bond scission of adsorbed CO₂ that gives CO* and O* on ruthenium (10-15); optB88-vdW//rev-vdW-DF2 (remark: not checked against measurements); reaction energy with each species adsorbed separately -0.97 eV
bond scission of adsorbed AlCl₃ that gives AlCl₂* and Cl* on molybdenum (111); RPBE//rev-vdW-DF2 (remark: this method puts whole depositions too far uphill); reaction energy with each species adsorbed separately -0.15 eV